DFT results

| Compound | Symmetry | Theory | Average volume per atom [Å³/atom] |
|---|---|---|---|
| PtZr$_{6}$Si$_{2}$ | P$\bar{6}$2m | mBEEF | 20 |